Relaxed structures from a DFT study of these cases:
- an O vacancy with added N near the interface of La-doped HfO2/SiO2 on Si(001)
- an O vacancy near the interface of La-doped HfO2/SiO2 on Si(001)

They can include metastable forms and reference structures, such as a clean host or a free molecule. Learned potentials proposed many of the starting structures, and made any amorphous part.

A periodic cell (H4Hf29La4NO127Si122, charge +1), relaxed in r2SCAN:
287
Lattice="10.8885 0 0 0 10.8885 0 -0.2157 0.2866 38.3443" pbc="T T T"
Si 7.366 1.492 0.096
Si 6.429 6.612 0.29
Si 3.56 9.487 0.269
Si 9.261 3.982 0.433
Si 1.642 7.012 0.419
Si 4.287 4.355 0.485
Si 9.952 10.045 0.468
Si 0.693 0.972 0.569
Si 5.532 2.628 1.482
Si 5.319 8.328 1.512
Si 10.877 8.218 1.64
Si 8.015 5.518 1.682
Si 2.495 0.049 1.758
Si 8.248 0.091 1.783
Si 10.76 2.783 1.8
Si 2.769 5.532 1.846
Si 4.035 1.422 2.912
Si 6.728 9.602 2.939
Si 6.728 4.061 3.006
Si 9.442 6.884 2.966
Si 1.313 4.149 3.058
Si 4.082 6.986 3.084
Si 1.257 9.54 3.144
Si 9.44 1.489 3.217
Si 5.359 0.064 4.336
Si 8.084 8.24 4.347
Si 2.696 2.768 4.371
Si 5.401 5.501 4.378
Si 10.8 5.527 4.374
Si 10.813 0.057 4.489
Si 8.047 2.822 4.511
Si 2.663 8.237 4.485
Si 4.01 4.161 5.734
Si 6.765 6.859 5.741
Si 1.33 1.425 5.775
Si 6.678 1.412 5.774
Si 9.458 4.188 5.782
Si 1.272 6.859 5.772
Si 4.032 9.621 5.772
Si 9.419 9.58 5.766
Si 8.067 0.055 7.125
Si 5.34 2.799 7.135
Si 10.822 2.799 7.12
Si 2.64 5.495 7.121
Si 5.386 8.225 7.11
Si 10.803 8.237 7.132
Si 2.674 0.069 7.161
Si 8.109 5.532 7.16
Si 3.999 1.447 8.515
Si 9.439 1.424 8.461
Si 1.286 4.148 8.486
Si 6.726 4.148 8.485
Si 4.009 6.865 8.464
Si 9.463 6.894 8.51
Si 1.29 9.588 8.496
Si 6.727 9.59 8.487
Si 10.822 0.096 9.844
Si 5.388 0.085 9.852
Si 2.612 2.785 9.872
Si 8.059 2.755 9.854
Si 5.36 5.51 9.854
Si 10.831 5.523 9.852
Si 2.654 8.207 9.862
Si 8.088 8.247 9.863
Si 9.459 4.124 11.136
Si 3.989 4.132 11.196
Si 6.729 6.874 11.205
Si 4.026 9.609 11.17
Si 9.443 9.644 11.177
Si 1.263 1.447 11.259
Si 6.692 1.43 11.285
Si 1.311 6.837 11.251
Si 8.087 5.428 12.497
Si 10.805 8.277 12.509
Si 10.759 2.841 12.608
Si 2.663 5.418 12.638
Si 5.383 8.278 12.555
Si 2.693 10.957 12.559
Si 8.123 10.976 12.621
Si 5.247 2.779 12.652
Si 9.472 6.818 13.753
Si 6.68 4.151 13.902
Si 4.045 6.873 13.866
Si 1.282 9.642 13.859
Si 9.417 1.508 14.011
Si 6.761 9.607 13.956
Si 3.884 1.419 14.105
Si 1.286 4.055 14.069
Si 0.293 0.455 15.125
Si 7.937 7.908 15.121
Si 2.473 8.058 15.127
Si 0.21 5.845 15.161
Si 5.619 5.782 15.227
Si 5.607 0.293 15.306
Si 7.756 2.633 15.347
Si 1.959 2.172 15.461
O 1.338 6.964 15.542
O 6.785 6.871 15.648
O 6.687 1.447 15.741
O 8.896 8.36 16.35
H 10.759 10.829 16.442
H 5.015 5.21 16.453
O 3.173 8.6 16.481
O 10.46 5.426 16.576
O 5.042 10.467 16.645
O 8.182 3.451 16.675
O 2 2.378 17.104
Si 3.772 9.793 17.394
O 2.623 10.869 17.633
Si 8.905 8.311 17.969
Si 8.098 3.969 18.226
Si 10.499 5.61 18.179
Si 1.893 1.257 18.34
O 7.22 5.324 18.357
O 7.407 7.98 18.449
O 9.443 9.742 18.42
O 9.863 7.09 18.55
O 0.346 0.82 18.6
O 9.6 4.373 18.694
O 1.098 5.575 18.783
O 4.274 9.177 18.786
O 5.161 6.729 19.038
O 7.441 2.777 19.057
Si 6.78 6.655 19.191
Si 10.289 10.683 19.451
O 2.583 1.673 19.721
Si 4.243 7.852 19.757
O 5.659 0.97 19.865
O 2.769 7.226 19.994
O 3.206 4.661 20.126
Si 2.037 5.771 20.102
Si 6.5 2.273 20.276
O 0.314 9.586 20.251
O 9.324 0.587 20.427
O 5.555 3.571 20.663
O 7.229 6.73 20.725
O 2.84 9.907 20.884
O 5.064 8.467 21.024
Hf 4.723 10.598 21.089
O 0.62 3.111 21.221
Si 4.251 4.309 21.32
O 1.074 5.669 21.407
La 9.893 7.357 21.509
Si 1.378 9.792 21.505
O 7.39 2.065 21.609
N 9.4 4.996 21.565
O 8.413 9.18 21.61
Hf 2.118 1.964 21.688
Si 0.016 4.408 21.951
Hf 8.302 0.264 22.105
O 4.881 5.595 22.063
O 1.031 0.326 22.241
Hf 6.755 8.281 22.321
O 3.918 0.944 22.352
O 3.454 3.423 22.406
O 6.273 10.398 22.387
La 7.328 4.554 22.504
O 1.065 8.576 22.466
O 7.772 6.8 23.165
O 9.555 0.554 23.54
O 0.068 4.142 23.547
O 2.611 6.836 23.741
O 10.194 7.421 23.769
O 5.254 8.144 23.826
O 1.948 1.973 23.944
Hf 4.458 6.376 23.923
O 5.807 2.515 24.114
Hf 3.992 1.775 24.228
O 7.55 9.113 24.339
Hf 0.405 0.804 24.471
O 6.136 5.134 24.487
Hf 1.111 7.905 24.475
Hf 8.614 7.462 24.969
O 1.323 9.977 24.995
O 4.122 10.83 25.049
Hf 5.856 9.748 25.245
Hf 10.73 4.308 25.505
O 8.986 5.457 25.545
O 0.766 6.074 25.479
O 10.397 2.159 25.711
Hf 5.989 3.655 25.801
O 4.165 5.904 25.876
O 4.183 2.675 26.191
O 9.863 8.452 26.222
O 2.233 7.97 26.314
O 7.726 3.023 26.446
O 4.83 8.687 26.575
Hf 2.788 9.886 26.591
O 6.671 10.927 26.614
O 1.544 4.023 26.797
Hf 2.314 5.965 26.782
O 7.433 7.362 26.805
O 1.811 0.812 27.013
Hf 5.405 6.864 27.343
Hf 9.197 1.994 27.436
O 6.293 5.027 27.37
O 9.908 4.103 27.522
Hf 8.292 5.418 27.515
O 9.722 10.918 27.693
Hf 3.24 1.977 27.885
Hf 9.067 8.765 27.992
O 4.122 10.887 27.969
O 3.788 6.005 28.311
O 1.098 6.149 28.421
Hf 6.203 0.336 28.514
O 1.848 9.504 28.481
O 9.239 6.783 28.672
O -0.111 2.158 28.794
Hf 0.703 4.066 28.788
O 7.656 1.766 28.944
O 7.455 9.585 28.988
Hf 0.463 11.074 29.008
O 5.086 2.121 29.069
O 2.548 3.393 29.169
O 5.818 7.212 29.294
O 8.051 4.63 29.42
O 10.451 9.164 29.424
O 2.357 0.926 29.658
Hf 1.241 7.72 29.732
O 3.295 8.02 29.954
Hf 3.333 10.037 30.003
Hf 6.744 3.272 30.136
Hf 4.188 6.152 30.248
O 5.332 10.227 30.162
O 5.144 4.406 30.543
Hf 6.511 8.612 30.613
O -0.019 4.636 30.66
O 2.22 5.781 30.845
Hf 9.118 5.9 30.777
O 8.173 7.65 30.877
O -0.141 7.147 30.997
O -0.01 0.525 31.078
La 3.635 2.337 31.18
O 1.507 9.203 31.27
O 6.144 1.994 31.674
O 1.23 2.907 31.754
O 7.91 4.234 31.83
Si 1.377 4.678 31.792
O 5.213 7.389 31.769
La 9.848 9.021 31.902
O 3.426 10.83 31.913
Si 0.109 1.757 32.119
O 9.49 2.283 32.281
O 7.288 9.6 32.447
O 3.004 4.306 32.56
O 9.277 6.511 32.896
Si 8.546 3.353 33.036
Hf 2.341 9.631 33.07
O 0.724 5.25 33.153
Si 6.083 1.957 33.293
Si 4.712 7.407 33.32
O 3.174 7.877 33.378
O 0.584 1.282 33.637
O 4.877 3.024 33.668
O 5.82 0.455 33.843
Si 4.04 4.447 33.787
Si 10.179 5.594 33.826
O 4.884 5.842 33.789
O 7.448 2.538 33.913
O 0.338 9.681 33.901
Si 6.52 9.852 33.85
O 9.404 4.189 34.107
O 5.561 8.551 34.114
O 3.119 10.629 34.643
Si 0.098 11.064 34.74
O 3.298 4.461 35.209
O 7.45 9.867 35.207
O 9.484 0.543 35.257
O 10.514 6.186 35.303
Si 2.653 0.406 35.991
O 2.789 2.023 36.037
O 1.032 11.019 36.077
Si 8.295 10.814 36.186
Si 2.521 3.582 36.286
O 0.967 4.056 36.316
Si 0.109 5.404 36.611
O 7.301 0.977 37.003
O 3.496 10.665 37.261
H 6.842 7.422 37.399
O 9.063 9.958 37.355
O 9.714 4.992 37.505
O 0.974 6.47 37.464
H 0.831 1.826 37.608
O 3.137 3.936 37.735
O 8.023 3.129 38.209
O 5.095 5.759 38.2
O 2.425 8.476 38.235

A periodic cell (H4Hf29La4NO127Si122, charge +1), relaxed in r2SCAN:
287
Lattice="10.8885 0 0 0 10.8885 0 -0.2157 0.2866 38.3443" pbc="T T T"
Si 7.296 1.473 0.142
Si 6.379 6.587 0.335
Si 3.502 9.448 0.291
Si 9.206 3.949 0.449
Si 4.243 4.333 0.507
Si 1.591 6.979 0.467
Si 9.896 10.009 0.496
Si 0.634 0.931 0.609
Si 5.463 2.591 1.484
Si 5.258 8.296 1.533
Si 7.963 5.479 1.7
Si 10.817 8.174 1.654
Si 8.19 0.056 1.792
Si 10.696 2.749 1.818
Si 2.439 10.889 1.779
Si 2.721 5.49 1.867
Si 3.974 1.38 2.936
Si 6.663 4.021 3.026
Si 9.381 6.842 2.995
Si 6.67 9.564 2.965
Si 1.255 4.106 3.084
Si 4.024 6.947 3.117
Si 9.379 1.448 3.244
Si 1.192 9.495 3.171
Si 2.63 2.719 4.389
Si 5.336 5.456 4.391
Si 10.734 5.474 4.39
Si 8.015 8.19 4.366
Si 5.294 10.906 4.351
Si 7.976 2.775 4.52
Si 2.595 8.186 4.503
Si 10.744 10.899 4.502
Si 1.265 1.367 5.803
Si 6.611 1.363 5.796
Si 3.945 4.11 5.756
Si 9.392 4.13 5.805
Si 1.198 6.804 5.795
Si 6.698 6.805 5.769
Si 9.351 9.53 5.79
Si 3.966 9.57 5.794
Si 5.269 2.743 7.149
Si 10.744 2.729 7.136
Si 2.557 5.427 7.129
Si 5.308 8.166 7.126
Si 10.73 8.181 7.147
Si 7.991 10.886 7.136
Si 8.043 5.474 7.175
Si 2.606 10.896 7.182
Si 9.364 1.349 8.494
Si 3.931 1.386 8.54
Si 1.204 4.077 8.506
Si 6.659 4.086 8.506
Si 3.913 6.803 8.474
Si 9.39 6.837 8.535
Si 1.22 9.521 8.526
Si 6.649 9.535 8.506
Si 5.269 5.452 9.838
Si 2.521 2.704 9.883
Si 7.987 2.686 9.87
Si 10.755 5.455 9.863
Si 2.569 8.129 9.89
Si 8.006 8.188 9.87
Si 5.31 10.909 9.875
Si 10.738 10.893 9.872
Si 3.917 4.052 11.185
Si 9.375 4.074 11.158
Si 6.611 6.832 11.19
Si 3.947 9.531 11.195
Si 9.37 9.539 11.23
Si 1.186 1.351 11.289
Si 6.631 1.355 11.31
Si 1.215 6.756 11.295
Si 7.933 5.37 12.446
Si 5.163 2.706 12.633
Si 10.666 2.76 12.61
Si 2.64 5.378 12.635
Si 10.694 8.144 12.596
Si 5.311 8.226 12.587
Si 2.584 10.825 12.589
Si 8.066 10.903 12.643
Si 9.165 6.792 13.789
Si 6.565 4.109 13.885
Si 3.984 6.819 13.926
Si 1.181 9.509 13.947
Si 9.356 1.44 14.044
Si 1.412 3.788 13.996
Si 6.689 9.563 14.003
Si 3.842 1.293 14.072
O 9.911 5.792 14.95
Si 0.228 0.376 15.166
Si 0.555 5.515 15.214
Si 7.787 7.904 15.248
Si 2.427 7.967 15.226
Si 5.548 0.247 15.288
Si 7.656 2.591 15.277
Si 5.55 5.72 15.277
Si 2.001 1.988 15.451
O 6.607 1.414 15.746
O 1.377 6.76 15.763
O 6.656 6.841 15.793
H 4.938 5.099 16.479
O 8.848 8.257 16.451
H 10.701 10.797 16.502
O 8.025 3.474 16.587
O 3.112 8.548 16.571
O 4.99 10.434 16.643
O 2.08 2.316 17.076
Si 3.772 9.744 17.435
O 2.635 10.809 17.769
Si 8.178 4.023 18.092
Si 8.925 8.289 18.072
O 9.751 4.465 18.168
Si 1.939 1.267 18.354
O 7.33 5.362 18.444
O 9.508 9.728 18.487
O 0.377 0.879 18.61
O 7.409 8.038 18.57
O 9.836 7.099 18.769
O 4.385 9.125 18.78
O 7.709 2.859 19.095
O 1.054 5.629 19.133
Si 10.302 5.554 19.236
O 5.223 6.699 19.181
Si 6.842 6.675 19.271
Si 10.35 10.73 19.465
O 2.609 1.77 19.721
Si 4.346 7.891 19.843
O 5.9 1.047 19.931
O 3.32 4.708 20.231
O 2.878 7.279 20.159
Si 6.741 2.365 20.299
Si 2.159 5.829 20.316
O 0.436 9.68 20.28
O 9.423 0.645 20.473
O 5.746 3.638 20.635
N 9.782 5.244 20.819
O 7.319 6.753 20.807
O 3.018 10.002 20.795
O 5.209 8.554 21.07
Hf 4.895 10.691 21.112
Si 4.454 4.341 21.342
O 0.688 3.177 21.387
Si 1.582 9.905 21.464
La 10.141 7.68 21.585
O 8.553 9.305 21.615
Hf 2.256 2.07 21.697
O 7.615 2.219 21.665
O 1.299 5.708 21.715
Si 0.058 4.561 21.86
O 5.117 5.615 22.068
O 1.243 0.4 22.247
Hf 8.461 0.38 22.196
Hf 6.924 8.368 22.331
O 4.015 0.986 22.368
O 3.664 3.459 22.439
La 7.656 4.755 22.434
O 1.305 8.651 22.4
O 6.421 10.48 22.43
O 8.105 6.931 23.124
O 10.289 4.407 23.344
O 9.791 0.583 23.578
O 2.926 6.976 23.577
O 10.406 7.653 23.842
O 2.02 2.141 23.934
Hf 4.698 6.38 23.905
O 5.535 8.129 23.883
O 5.89 2.537 24.133
Hf 4.09 1.823 24.256
O 7.723 9.256 24.337
O 6.427 5.175 24.396
Hf 1.406 7.903 24.382
Hf 0.631 0.858 24.581
O 1.522 9.938 24.913
Hf 8.794 7.649 25.011
O 4.278 10.856 25.011
O 1.061 5.925 25.176
Hf 5.977 9.788 25.265
Hf 10.734 4.354 25.422
O 9.159 5.661 25.603
O 10.458 2.247 25.678
Hf 6.087 3.756 25.748
O 4.308 5.815 25.807
O 4.28 2.77 26.184
O 2.329 7.914 26.279
O 9.936 8.591 26.333
O 7.801 3.079 26.367
O 4.859 8.718 26.543
O 1.98 0.929 26.608
Hf 2.858 9.889 26.559
Hf 2.416 5.898 26.726
O 6.754 10.928 26.679
O 1.567 4.007 26.77
O 7.494 7.51 26.812
O 6.416 5.123 27.332
Hf 5.463 6.922 27.34
Hf 9.219 2.052 27.409
O 9.957 4.164 27.451
Hf 8.39 5.537 27.526
O 9.719 10.988 27.738
Hf 3.233 2.039 27.786
O 4.113 10.946 27.926
Hf 9.027 8.877 28.038
O 3.865 5.979 28.24
O 1.132 6.18 28.311
O 1.743 9.625 28.37
Hf 6.185 0.41 28.543
O 9.3 6.882 28.698
O -0.102 2.208 28.781
Hf 0.721 4.118 28.761
O 7.653 1.862 28.9
O 5.071 2.18 29.037
O 2.559 3.444 29.123
O 7.455 9.702 29.092
Hf 0.381 0.232 29.157
O 5.811 7.296 29.274
O 8.123 4.686 29.396
O 2.302 0.975 29.533
O 10.383 9.234 29.503
Hf 1.174 7.772 29.643
O 3.237 8.058 29.732
Hf 3.264 10.08 29.956
Hf 6.755 3.362 30.108
O 5.264 10.265 30.146
Hf 4.155 6.22 30.201
O 5.159 4.5 30.479
O -0.01 4.689 30.623
Hf 6.482 8.683 30.643
O 2.192 5.855 30.78
Hf 9.129 5.947 30.793
O 8.12 7.656 30.886
O -0.13 7.2 30.997
La 3.624 2.401 31.115
O 1.553 9.285 31.146
O -0.028 0.58 31.166
O 6.147 2.065 31.62
O 1.219 2.961 31.749
O 5.109 7.471 31.727
O 7.886 4.327 31.814
Si 1.374 4.746 31.765
O 3.359 10.953 31.849
La 9.787 9.012 31.968
Si 0.085 1.849 32.174
O 9.463 2.383 32.244
O 7.26 9.636 32.448
O 2.996 4.391 32.479
O 9.301 6.595 32.914
Si 8.514 3.433 33.021
Hf 2.302 9.744 33.035
O 0.712 5.305 33.125
Si 6.058 2.021 33.245
Si 4.622 7.479 33.294
O 3.089 7.968 33.326
O 4.845 3.09 33.581
O 0.521 1.396 33.695
O 5.79 0.517 33.783
Si 3.989 4.498 33.754
Si 10.187 5.65 33.847
O 4.798 5.918 33.765
O 0.313 9.782 33.837
O 7.412 2.612 33.877
Si 6.475 9.908 33.85
O 9.379 4.258 34.084
O 5.485 8.623 34.065
O 3.077 10.669 34.62
Si 0.047 11.126 34.757
O 3.221 4.441 35.147
O 7.392 9.904 35.199
O 9.423 0.551 35.257
O 10.516 6.198 35.328
Si 2.62 0.402 36.01
O 2.766 2.016 36.039
O 0.996 11.018 36.065
Si 8.24 10.825 36.22
Si 2.481 3.579 36.279
O 0.924 4.037 36.294
Si 0.066 5.378 36.645
O 7.235 0.97 37.019
O 3.439 10.614 37.254
H 6.801 7.404 37.448
O 9.024 9.951 37.351
O 9.655 4.94 37.491
O 0.926 6.424 37.508
H 0.788 1.779 37.646
O 3.115 3.967 37.696
O 7.963 3.101 38.219
O 5.053 5.736 38.216
O 2.361 8.443 38.242

A periodic cell (H4Hf29La4NO127Si122, charge -1), relaxed in r2SCAN:
287
Lattice="10.8885 0 0 0 10.8885 0 -0.2157 0.2866 38.3443" pbc="T T T"
Si 7.364 1.49 0.127
Si 6.427 6.599 0.315
Si 3.562 9.476 0.296
Si 1.648 7.007 0.439
Si 9.262 3.97 0.451
Si 4.295 4.345 0.511
Si 9.963 10.037 0.495
Si 0.698 0.961 0.602
Si 5.535 2.618 1.48
Si 5.323 8.322 1.518
Si -0.002 8.205 1.645
Si 8.018 5.506 1.69
Si 2.502 0.034 1.777
Si 8.257 0.087 1.787
Si 10.76 2.779 1.811
Si 2.777 5.525 1.849
Si 4.04 1.416 2.928
Si 6.726 4.054 3.022
Si 9.445 6.877 2.978
Si 6.734 9.596 2.95
Si 1.317 4.145 3.071
Si 4.084 6.982 3.1
Si 9.443 1.484 3.238
Si 1.255 9.53 3.165
Si 5.366 0.057 4.339
Si 8.086 8.231 4.349
Si 2.7 2.765 4.374
Si 5.401 5.497 4.376
Si 10.804 5.52 4.378
Si 10.812 0.053 4.492
Si 8.048 2.817 4.513
Si 2.667 8.23 4.49
Si 4.014 4.157 5.744
Si 6.769 6.848 5.749
Si 1.335 1.417 5.785
Si 6.683 1.405 5.785
Si 9.463 4.181 5.79
Si 1.275 6.851 5.783
Si 4.038 9.614 5.781
Si 9.421 9.572 5.774
Si 5.344 2.793 7.132
Si 10.825 2.791 7.116
Si 2.643 5.486 7.122
Si 5.39 8.216 7.107
Si 10.806 8.231 7.13
Si 8.071 10.933 7.123
Si 2.68 0.062 7.16
Si 8.115 5.525 7.159
Si 4.003 1.442 8.52
Si 9.443 1.416 8.465
Si 1.287 4.14 8.49
Si 6.731 4.141 8.489
Si 4.013 6.858 8.469
Si 9.467 6.888 8.514
Si 1.294 9.581 8.5
Si 6.729 9.581 8.49
Si 5.391 0.078 9.844
Si 10.828 0.09 9.837
Si 8.062 2.745 9.846
Si -0.054 5.516 9.845
Si 5.367 5.504 9.847
Si 2.614 2.779 9.865
Si 2.655 8.197 9.855
Si 8.09 8.24 9.856
Si 9.46 4.116 11.133
Si 3.991 4.127 11.193
Si 6.736 6.867 11.208
Si 4.031 9.6 11.166
Si 9.447 9.637 11.175
Si 1.268 1.44 11.261
Si 6.695 1.42 11.285
Si 1.312 6.83 11.253
Si 8.094 5.421 12.484
Si 5.388 8.273 12.543
Si 10.807 8.271 12.496
Si 2.697 10.948 12.546
Si 5.247 2.769 12.632
Si 10.763 2.835 12.597
Si 2.666 5.412 12.626
Si 8.127 10.968 12.609
Si 9.479 6.809 13.753
Si 6.681 4.141 13.888
Si 4.045 6.872 13.862
Si 1.288 9.633 13.853
Si 9.417 1.504 14.006
Si 6.765 9.601 13.956
Si 3.889 1.407 14.1
Si 1.288 4.049 14.068
Si 0.3 0.455 15.103
Si 0.221 5.837 15.145
Si 7.937 7.897 15.1
Si 2.474 8.053 15.113
Si 5.624 5.774 15.2
Si 5.606 0.286 15.287
Si 7.749 2.622 15.32
Si 1.968 2.164 15.438
O 1.345 6.956 15.549
O 6.79 6.859 15.649
O 6.684 1.439 15.745
O 8.887 8.347 16.348
H 5.022 5.199 16.428
H 10.781 10.832 16.428
O 3.166 8.592 16.483
O 10.478 5.424 16.574
O 5.039 10.465 16.64
O 8.163 3.448 16.658
O 2.005 2.359 17.096
Si 3.777 9.782 17.383
O 2.629 10.85 17.668
Si 8.906 8.293 17.958
Si 8.104 3.954 18.205
Si 10.5 5.591 18.172
Si 1.893 1.252 18.331
O 7.236 5.312 18.386
O 9.448 9.721 18.422
O 7.413 7.974 18.468
O 0.346 0.814 18.608
O 9.857 7.07 18.552
O 9.609 4.34 18.665
O 1.088 5.564 18.811
O 4.29 9.162 18.779
O 7.447 2.764 19.047
O 5.172 6.711 19.056
Si 6.792 6.647 19.202
Si 10.286 10.673 19.443
O 2.567 1.683 19.723
Si 4.249 7.842 19.752
O 5.645 0.98 19.865
O 2.779 7.213 19.994
O 3.193 4.638 20.143
Si 2.034 5.764 20.12
Si 6.499 2.279 20.264
O 0.308 9.582 20.259
O 9.313 0.572 20.419
O 5.566 3.588 20.646
O 7.23 6.737 20.744
O 2.836 9.908 20.863
O 5.059 8.467 21.025
Hf 4.714 10.593 21.074
O 0.615 3.133 21.255
Si 4.265 4.314 21.32
O 1.1 5.682 21.444
La 9.895 7.335 21.48
Si 1.38 9.801 21.499
O 7.384 2.066 21.6
N 9.417 5.055 21.579
O 8.41 9.176 21.634
Hf 2.116 1.989 21.68
Si 0 4.441 21.977
O 4.866 5.624 22.04
Hf 8.292 0.266 22.096
O 1.035 0.34 22.229
Hf 6.747 8.285 22.323
O 3.906 0.921 22.355
O 3.504 3.406 22.419
La 7.395 4.586 22.444
O 6.264 10.397 22.382
O 1.092 8.59 22.476
O 7.712 6.805 23.22
O 9.546 0.574 23.528
O 0.109 4.138 23.573
O 2.611 6.823 23.764
O 10.187 7.459 23.773
O 5.243 8.156 23.839
O 1.95 1.973 23.948
Hf 4.466 6.375 23.915
Hf 3.994 1.752 24.218
O 5.856 2.364 24.186
O 6.068 5.037 24.449
O 7.548 9.131 24.368
Hf 0.397 0.817 24.451
Hf 1.112 7.918 24.469
Hf 8.62 7.477 24.974
O 1.303 9.995 25.007
O 4.088 10.818 25.063
Hf 5.85 9.765 25.245
Hf 10.743 4.319 25.505
O 8.989 5.461 25.538
O 0.755 6.099 25.498
O 10.404 2.156 25.723
Hf 6.003 3.602 25.791
O 4.174 5.965 25.883
O 4.171 2.682 26.192
O 2.234 7.993 26.315
O 9.859 8.461 26.251
O 7.764 3.07 26.491
O 4.853 8.705 26.597
Hf 2.784 9.901 26.599
O 6.656 10.962 26.614
O 1.563 4.042 26.8
Hf 2.323 5.988 26.776
O 7.438 7.341 26.816
O 1.805 0.813 27.055
O 6.275 5.018 27.349
Hf 5.413 6.869 27.347
Hf 9.224 2.001 27.455
O 9.931 4.112 27.533
Hf 8.277 5.386 27.496
O 9.727 10.925 27.719
Hf 3.249 1.983 27.894
Hf 9.071 8.736 28.02
O 4.123 10.893 27.983
O 3.789 6.013 28.318
O 1.111 6.166 28.424
Hf 6.21 0.334 28.518
O 1.858 9.502 28.503
O 9.237 6.754 28.675
O -0.092 2.168 28.808
Hf 0.72 4.085 28.788
O 7.663 1.758 28.956
O 7.451 9.576 28.984
Hf 0.472 11.075 29.014
O 5.095 2.123 29.072
O 2.559 3.397 29.178
O 5.825 7.204 29.308
O 8.044 4.618 29.416
O 10.461 9.157 29.436
O 2.366 0.93 29.678
Hf 1.253 7.723 29.749
O 3.308 8.022 29.978
Hf 3.339 10.041 30.021
Hf 6.744 3.264 30.139
O 5.339 10.225 30.173
Hf 4.196 6.15 30.253
O 5.145 4.402 30.552
Hf 6.516 8.61 30.625
O -0.016 4.637 30.66
O 2.225 5.776 30.85
Hf 9.121 5.895 30.767
O 8.184 7.655 30.871
O -0.137 7.141 31
O -0.009 0.523 31.081
La 3.635 2.34 31.194
O 1.511 9.202 31.29
O 6.145 1.987 31.677
O 1.228 2.907 31.762
O 7.91 4.236 31.828
Si 1.378 4.677 31.799
O 5.225 7.383 31.781
La 9.859 9.01 31.922
O 3.432 10.832 31.929
Si 0.107 1.755 32.123
O 9.487 2.283 32.272
O 7.296 9.591 32.459
O 3.002 4.304 32.569
O 9.281 6.512 32.898
Si 8.546 3.353 33.033
Hf 2.349 9.634 33.095
O 0.724 5.256 33.155
Si 6.085 1.951 33.298
Si 4.72 7.402 33.332
O 3.183 7.876 33.385
O 0.575 1.278 33.638
O 4.876 3.018 33.664
O 5.827 0.448 33.845
Si 4.037 4.441 33.801
Si 10.18 5.596 33.837
O 4.885 5.835 33.793
O 7.449 2.54 33.909
O 0.342 9.681 33.907
Si 6.533 9.847 33.868
O 9.408 4.186 34.099
O 5.57 8.546 34.122
O 3.117 10.631 34.659
Si 0.092 11.065 34.752
O 3.302 4.452 35.219
O 7.458 9.866 35.221
O 9.476 0.54 35.253
O 10.508 6.18 35.311
Si 2.652 0.405 36.018
O 2.786 2.022 36.035
O 1.029 11.019 36.08
Si 8.297 10.817 36.215
Si 2.52 3.581 36.309
O 0.97 4.061 36.31
Si 0.107 5.405 36.632
O 7.297 0.975 37.013
O 3.491 10.658 37.275
H 6.845 7.409 37.424
O 9.084 9.962 37.361
O 9.714 4.981 37.511
O 0.973 6.476 37.467
H 0.843 1.807 37.637
O 3.138 3.937 37.745
O 8.031 3.12 38.203
O 5.096 5.748 38.2
O 2.425 8.472 38.231
